At the r²SCAN level, MnPd₄(110) [I4/m] (4.3 Å thick layer) (remark: not the ground state) shows a specific surface energy of 1.87 J/m².
According to LDA, tin sesquiselenide(010) [Pnma] (6.0 Å thick layer) (remark: doubtful: it includes the strain energy of another functional's geometry) has a specific surface energy of 0.52 J/m².